First-principles data

Q: What does Boltzmann equation in the hybrid HSE06, with Be's mass set to 27 give for CuBeO2 (P42/mmc) (temperature: 300, mass of: Be, mass: 27.0)?
A: The average phonon linewidth-to-frequency ratio at 300 K from the HSE06 Boltzmann transport equation with the mass of one element altered is 0.57 %, the κC/(κP + κC) at T = 300 K (phonon BTE, HSE06, mass substitution on one element) is 0.58 %, the four-phonon scattering fraction for heat-carrying phonons at 300 K (BTE, HSE06, one element's mass changed) is 3.2 % and the median mean free path for heat conduction at 300 K from the phonon Boltzmann equation with HSE06 and a modified mass for one element is 77.0 nm.